First-principles data

1. ordered Ba0.5Ca0.5Rh2In (P2/m), +2.4% biaxial strain in the (001) plane: r2SCAN lattice constant a 6.090 angstrom, b lattice parameter 4.728 angstrom, lattice parameter c 7.320 angstrom, ρ 6.781 g cm⁻³, average nearest-neighbor distance ⟨d_NN⟩ 2.706 angstrom, shortest bond length from In to its first coordination sphere 2.666 angstrom
2. MnS6F2 (C2/m), no spin: r2SCAN+rVV10 lattice constant a 8.170 angstrom, b lattice parameter 10.79 angstrom, lattice parameter c 3.440 angstrom, ρ 3.137 g cm⁻³, average nearest-neighbor distance ⟨d_NN⟩ 2.055 angstrom
3. ordered Sn0.5Ge0.5Pb2 (Cm): r2SCAN lattice constant a 15.69 angstrom, b lattice parameter 4.700 angstrom, lattice parameter c 6.726 angstrom, ρ 7.563 g cm⁻³, average nearest-neighbor distance ⟨d_NN⟩ 2.786 angstrom, lattice angle β of the conventional cell 115.4 deg
4. GaNiPtMn (F-43m): PBEsol lattice constant a 5.951 angstrom, ρ 11.93 g cm⁻³, average nearest-neighbor distance ⟨d_NN⟩ 2.577 angstrom, shortest bond length from Ni to its first coordination sphere 2.577 angstrom, maximum first-shell bond length around nickel 2.577 angstrom
5. SrSn3Ti4O12 (Amm2), at 8 GPa: r2SCAN lattice constant a 7.692 angstrom, b lattice parameter 7.654 angstrom, lattice parameter c 8.078 angstrom, ρ 5.776 g cm⁻³, average nearest-neighbor distance ⟨d_NN⟩ 1.963 angstrom, shortest bond length from Sn to its first coordination sphere 2.271 angstrom
6. 2H-aluminum monophosphide: PBEsol lattice constant a 3.859 angstrom, lattice parameter c 6.337 angstrom, ρ 2.355 g cm⁻³, average nearest-neighbor distance ⟨d_NN⟩ 2.365 angstrom, shortest bond length from P to its first coordination sphere 2.365 angstrom, maximum first-shell bond length around phosphorus 2.375 angstrom [experimental value: AlP (cubic, F-43m): density = 2.4 g/cm³ (300 K)]
7. GaPd2Ti2Sb (Fdd2): HSE06 lattice constant a 8.545 angstrom, b lattice parameter 8.548 angstrom, lattice parameter c 12.06 angstrom, ρ 7.540 g cm⁻³, average nearest-neighbor distance ⟨d_NN⟩ 2.572 angstrom
8. GeI3 (R-3), at 4 GPa: HSE06+D3 lattice constant a 6.769 angstrom, lattice parameter c 20.69 angstrom, ρ 5.502 g cm⁻³, average nearest-neighbor distance ⟨d_NN⟩ 2.463 angstrom, shortest bond length from I to its first coordination sphere 2.487 angstrom, maximum first-shell bond length around iodine 2.487 angstrom
9. Pb2CGe (R3m), +0.75% uniaxial strain along [0001]: r2SCAN lattice constant a 4.083 angstrom, lattice parameter c 21.02 angstrom, ρ 8.188 g cm⁻³, average nearest-neighbor distance ⟨d_NN⟩ 2.430 angstrom, shortest bond length from C to its first coordination sphere 2.300 angstrom, maximum first-shell bond length around carbon 2.451 angstrom
10. In4SnSe8 (R3m), +3% uniaxial strain along [1-100]: r2SCAN lattice constant a 8.113 angstrom, lattice parameter c 19.41 angstrom, ρ 5.582 g cm⁻³, average nearest-neighbor distance ⟨d_NN⟩ 2.652 angstrom, shortest bond length from Sn to its first coordination sphere 2.647 angstrom, maximum first-shell bond length around tin 2.934 angstrom
11. Ni15CoFe4 (P4/mmm): PBEsol lattice constant a 3.480 angstrom, lattice parameter c 17.47 angstrom, ρ 9.128 g cm⁻³, average nearest-neighbor distance ⟨d_NN⟩ 2.459 angstrom, shortest bond length from Ni to its first coordination sphere 2.456 angstrom, maximum first-shell bond length around nickel 2.469 angstrom
12. CuAuBr6 (R-3): r2SCAN lattice constant a 6.577 angstrom, lattice parameter c 17.25 angstrom, ρ 5.704 g cm⁻³, average nearest-neighbor distance ⟨d_NN⟩ 2.542 angstrom, shortest bond length from Au to its first coordination sphere 2.575 angstrom, maximum first-shell bond length around gold 2.575 angstrom
13. ZnNa2SiSe4 (I-4), at 6 GPa: HSE06 lattice constant a 6.664 angstrom, lattice parameter c 7.825 angstrom, ρ 4.352 g cm⁻³, average nearest-neighbor distance ⟨d_NN⟩ 2.406 angstrom, shortest bond length from Na to its first coordination sphere 2.705 angstrom, maximum first-shell bond length around sodium 2.955 angstrom
14. Ni2Ge (Pnma): r2SCAN lattice constant a 5.108 angstrom, b lattice parameter 3.782 angstrom, lattice parameter c 7.186 angstrom, ρ 9.091 g cm⁻³, average nearest-neighbor distance ⟨d_NN⟩ 2.362 angstrom, closest interatomic contact involving nickel 2.344 angstrom
15. Hf4ZrSSe9 (P3m1): r2SCAN+D3(BJ) lattice constant a 3.747 angstrom, lattice parameter c 30.84 angstrom, ρ 6.856 g cm⁻³, average nearest-neighbor distance ⟨d_NN⟩ 2.655 angstrom
16. Ti2W3Ta2 (R-3m): r2SCAN lattice constant a 4.563 angstrom, lattice parameter c 19.22 angstrom, ρ 14.50 g cm⁻³, average nearest-neighbor distance ⟨d_NN⟩ 2.718 angstrom